Simulation summary

monoclinic (P21/c) Hf0.5Zr0.5O2 where Y occupies 3.12% of the cation sites and F occupies 1.56% of the anion sites, relaxed lattice parameters and positions (zero stress), one Zr16Hf15YO63F SQS, no configurational averaging by PBEsol (remark: not checked against measurements) -> relative energy with respect to the ferroelectric Pca2_1 phase -53.2 meV per formula unit